First-principles data

Crystal; Space group; System; Theory; Remark; Density of states within about 0.4 eV of the Fermi level [states/eV per atom]
Ru5Cu2Al7; P4/mmm; +2.4% biaxial strain in the (001) plane; r2SCAN meta-GGA; doubtful: the average over energy may be far from the value at the Fermi level itself, and can even change the other way; 0.442
Mo1 O4 Se1; P2/m, #10; at 7.5 GPa; DFT (PBEsol); -; 0.407